First-principles data

Calculations on thermal ALD cycle RhF6/purge/HI/purge/H2/purge for Rh growth on Rh(111) (doses: 10 Pa for 2 s then 100 Pa for 10 s then 100 Pa for 10 s, with 5 s purges) with a mean-field microkinetic model on optB88-vdW//rev-vdW-DF2 (worse than guessing on published processes) (remark: this model missed its lab check; saturation is unsure, as dense layers rebuild the surface; self-limited growth) yield a net Rh growth per cycle (100 °C) of 3.5 atoms/nm², a net Rh growth per cycle (300 °C) of 0.55 atoms/nm² and a net Rh growth per cycle (400 °C) of 0.77 atoms/nm².
Calculations on RhSi on Si-terminated RhSi(011) (MnP prototype, b < a < c) by thermal ALD (pulse order: Rh(acac)3, SiH3N(CH3)2) (doses: 10 Pa for 2 s then 100 Pa for 10 s, with 5 s purges, acac: acetylacetonate) with a mean-field microkinetic model on RPBE//rev-vdW-DF2 (worse than guessing on published processes) (remark: this model missed its lab check; growth from the precursor alone may be false; the model has no sink for the precursor's carbon, so any that stays limits growth; no growth of RhSi; that may be false, as this functional puts deposition too far uphill) yield a net Rh growth per cycle (100 °C) of 0.00 atoms/nm², a net Si growth per cycle (100 °C) of 0.00 atoms/nm², a net Rh growth per cycle (200 °C) of 0.00 atoms/nm², a net Si growth per cycle (200 °C) of 0.00 atoms/nm², a net Rh growth per cycle (300 °C) of 0.00 atoms/nm² and a net Si growth per cycle (300 °C) of 0.00 atoms/nm².